DFT results

At the r²SCAN+rVV10//rev-vdW-DF2 level, the reaction Rh(EtCp)(CO)2* → Rh(CO)2* + (EtCp)* on Rh(111) (remark: the same calculation in rev-vdW-DF2 missed its lab check; it probably has a faster way to split; DFT didn't follow the whole path; the slab's lower magnetic state isn't used) shows an energy barrier for the surface reaction from the adsorbed initial state of 0.23 eV and an ETS − E(gas-phase reactant) of -3.66 eV.